Within DFT (r2SCAN), La6In5Ge (Cmmm) is found to have an EFG Vzz (Ge) of -6.89 ×10²¹ V/m², an EFG asymmetry parameter η at the Ge site of 0.06, a modulus of the germanium nuclear quadrupole coupling e²Qq/h of 32.6 MHz and a highest nuclear quadrupole resonance frequency of germanium of 5.44 MHz.

Within DFT (r2SCAN), PdBi (P2₁/c) (remark: metallic, and in good metals electrons carry most of the heat) is found to have a B/G of 3.94, a vl of 3.28 km/s, a S-wave velocity VS of 1.43 km/s, a mean sound velocity vm of 1.61 km/s, a Debye temperature θD of 173 K and a minimum lattice thermal conductivity of 0.44 W/m-K. In the lab, PdBi (α, monoclinic P2_1, P21) shows a Debye temperature of 162 K (single crystal, calorimetric).

LiAuF₂ (R-3m) was studied in DFT (r2SCAN), where its energy separation ΔE to the next valence band equals 1.20 eV.

Within DFT (r2SCAN), Sr₂BeUS₅ (Cmc2₁) is found to have an absolute value of the spin moment μS at the U site (SOC included) of 1.74 Bohr magnetons.